| compound | case | method | remark | result |
|---|---|---|---|---|
| dried a-SiO₂ with strained, exposed Si sites and 1.4 free OH/nm² | reaction Hf(NEtMe)4 → Hf(NEtMe)3* + NEtMe* (with further changes of bonds, opening one of the surface's Si-O bonds; Hf(NEtMe)4 = tetrakis(ethylmethylamido)hafnium), 1.45 nm² cell | HSE06-D3(BJ)//r2SCAN+rVV10 | not checked against measurements; one patch of a glass that a learned potential made; other bonds change too; the slab has a lower form | reaction energy (from the separated reactants to the adsorbed products, with the surface annealed) -6.10 eV |
| Re at a Σ3(110) twist GB in bcc Mo | substituting on the most compressed Mo site, one solute atom per 0.84 nm² | r²SCAN | this method missed its lab check | segregation energy from a substitutional site in bulk Mo (negative if bound) -0.06 eV |